First-principles data

At the r2SCAN with HSE06 band edges level, V_N in chalcopyrite ZnSnN2 (I-42d) (μi fixed by the host's decomposition phases) shows a defect formation energy at mid-gap of 0.25 eV. At the r2SCAN with HSE06 band edges level, Ta_i in aluminum tantalum oxide AlTaO4 (I4_1md) (remark: further charges may be stable) shows a number of singly occupied orbitals in the +5 charge state of 0.00, a number of singly occupied orbitals in the +4 charge state of 1, a number of singly occupied orbitals in the +2 charge state of 1, a number of singly occupied orbitals in the +1 charge state of 0.00, a number of singly occupied orbitals in the 0 charge state of 1 and a number of singly occupied orbitals in the -1 charge state of 0.00. At the r²SCAN level, the (10-11) surface plane of Sc-Pt-Zn-Ga compound Sc4PtZn2Ga (R-3m) (terminated by a half layer of Ga, with Sc beneath) shows a Δz of surface Ga (positive away from the slab center) of -0.23 Å. At the HSE06 level, Li on Zn's site in Sr2ZnSi2O7 (P-421m) (remark: further charges may be stable) shows a trap level Et − Ev (0/-1) of 0.79 eV and a trap depth Ec − Et (0/-1) of 5.02 eV.